{"formula": "SrPd6Sb4", "sg": "P-6m2", "xc": "r²SCAN", "electric field gradient Vzz at Sr [×10²¹ V/m²]": -2.51, "quadrupole asymmetry parameter for strontium": 0.00, "magnitude of CQ(Sr) [MHz]": 18.5, "highest Sr NQR frequency [MHz]": 3.09}
{"formula": "La₂PdPt₃Ga₄", "sg": "P4̄m2, No. 115", "xc": "r²SCAN", "electric field gradient Vzz at La [×10²¹ V/m²]": 4.67, "quadrupole asymmetry parameter for lanthanum": 0.60, "magnitude of CQ(La) [MHz]": 23.3, "highest La NQR frequency [MHz]": 4.80, "electric field gradient Vzz at Pd [×10²¹ V/m²]": 9.39, "quadrupole asymmetry parameter for palladium": 0.00}
{"formula": "PbHSe", "sg": "P2₁/c, No. 14", "xc": "r²SCAN+rVV10", "electric field gradient Vzz at Se [×10²¹ V/m²]": 0.24, "quadrupole asymmetry parameter for selenium": 0.58}
{"formula": "Na₃Bi₂MnSe₆", "sg": "P1̄, No. 2", "xc": "r²SCAN+rVV10", "electric field gradient Vzz at Bi [×10²¹ V/m²]": 6.76, "quadrupole asymmetry parameter for bismuth": 0.25, "magnitude of CQ(Bi) [MHz]": 69.0, "highest Bi NQR frequency [MHz]": 11.4, "electric field gradient Vzz at Mn [×10²¹ V/m²]": -1.43, "quadrupole asymmetry parameter for manganese": 0.14}